According to HSE, orthorhombic MgZn₂Te₃ (Cmc2₁) has a crystal density of 4.867 g/cc, a mean nearest-neighbour distance of 2.686 angstrom, an a of 13.26 angstrom, a b of 7.654 angstrom, a c-axis lattice parameter of 7.232 angstrom and an average distance from the Zn site to its 4 nearest neighbors of 2.667 angstrom. According to WC, cubic Ta₂CrFe (Fm3̄m) has a density of electronic states g(E) within roughly 0.2 eV on either side of the Fermi level of 0.473 states/eV per atom and a mean Fermi velocity ⟨v_F⟩ of 3.105 10⁵ m/s.